L10 CoNi, (110)-oriented surface, d_slab = 5.1 Å by DFT-LDA -> density of electronic states g(E) within roughly 0.2 eV on either side of the Fermi level 1.551 states/eV per atom, DOS spin polarization near EF -79.97 %, maximum spin magnetic moment on a single atom 1.772 μ_B